DFT results

Formula; Space group; Case; Functional; Shift of the outer B atoms toward the vacuum, relative to the slab midplane [Å]
(110) B6 Co4 O13 surface; I-43m; top layer half a layer of B, then 2 O; r2SCAN+U; -0.45